Computed values

compound  case  theory  remark  isotropic ⁷³Ge hyperfine coupling a [MHz]  axial ⁷³Ge hyperfine coupling b (A∥ = a + 2b) [MHz]
rutile germanium dioxide  Ge vacancy complexed with a F-on-O substitution, charge -2, spin 1/2, about Cs symmetry, nucleus: Ge with 6 O at 1.74 to 1.97 Å, 1.91 Å from the atom with the most spin  PBEsol on HSE06 geometries  the isotropic part lacks core polarization  11.5  0.22